Q: What does DFT-PBE give for ordered Hf₀.₅Zr₀.₅O₂ in P2₁/c, no. 14?
A: The min. NN distance for Zr is 2.112 Å.